Calculations on Li₅Zn₄Ta₇O₂₄ (space group R3) (start: r²SCAN) with GW (G₀W₀@r2SCAN) yield a calculated band gap of 5.31 eV.
Calculations on shandite-type Pd₃Tl₂S₂ with GGA-PBEsol yield a lowest principal resistivity ρ_min at 300 K (phonon scattering only) of 53.36 uOhm cm, a resistivity anisotropy ρ_max/ρ_min of 1.01, a phonon contribution to the electrical resistivity at 77 K (Ziman formula) of 10.52 uOhm cm, a relative temperature coefficient of the electron-phonon resistivity, d(ln ρ)/dT, at 300 K of 0.35 % per K, a Drude relaxation time at 300 K of 10.5 fs and a ħω_p (PBEsol) of 2.94 eV.
With r2SCAN meta-GGA, we obtain for C14 MoBe2 (space group P63/mmc) an enthalpy of formation of -0.33 eV per atom.
Calculations on Nb₄ZnGaC₂ (space group P-6m2) with r2SCAN meta-GGA yield a Drude plasma frequency calculated with r2SCAN of 3.29 eV, a ρ(300 K) for 8 nm × 8 nm wire from r2SCAN of 44.6 uOhm cm, a phonon contribution to the electrical resistivity at 77 K (Ziman formula) of 6.21 uOhm cm, a temperature coefficient of resistivity (TCR) due to electron-phonon scattering at 300 K, calculated with r2SCAN of 0.39 % per K, a r2SCAN Drude scattering time τ at 300 K of 10.6 fs and a ratio of the largest to the smallest principal resistivity calculated with r2SCAN of 4.69.